Computed values

antiperovskite Li3SeH, +0.5% biaxial strain parallel to (111) / GLLB-SC / calculated E_g^dir 6.514 eV
SrB2O3F2 (P31m) / DFT-LDA / calculated E_g^dir 7.309 eV
stannite Cu2CdSiTe4 (I-42m), -4.5% biaxial strain in the (100) plane, other dimensions held / SOGGA11-X / calculated E_g^dir 3.129 eV
C10H6N4O4 (No. 69), at 1 GPa / HSE03 / calculated E_g^dir 2.674 eV